## rhombohedral LaAlO3, complex of substitutional Mg on the Al site and substitutional Mg on the Al site
HSE06 results
remark: a level of Mg_Al–Mg_Al may be missing; shallow levels aren't counted
lowest stable charge state: -2 e